First-principles data

LAK on r²SCAN geometries gives an O atom (bonded to 1 In and 2 Ga; 1.97 Å from the defect) at interstitial H (charge -1; as a hydroxyl; nearest metals Ga at 2.3 Å, Ga at 2.4 Å, Ga at 3.0 Å, Ga at 3.0 Å and Ga at 3.1 Å) in amorphous InGaZnO4 of low density (5.53 g/cm³) (remark: such values missed their lab check; a learned potential made the glass; metals trap two of the electrons, and in HSE06 such forms are almost never as stable as charge +1; includes a lasting rearrangement of the glass) a C_Q (e²qQ/h) of ¹⁷O of 4.12 MHz.